[r²SCAN ΔSCF on r²SCAN+rVV10 geometries] pristine surface of amorphous InGaZnO₄, surface Ga atom (bonded to 3 O, and to Cl of the adsorbate; 1.1 Å below the adsorbate-free surface's top heavy atom) beside reacted SiHCl3 (split into Cl2HSi (on O and Zn) and Cl (on Ga)), surface coverage 0.86 nm⁻² (remark: its lab check passed, but had no case like this; one small patch, and a learned potential made the glass; its calibration, in a metal, may not carry over; other products may be lower): Ga 2p3/2 binding energy (referenced to the vacuum level of the adsorbate-free surface, calibrated to one measured line) = 1123.71 eV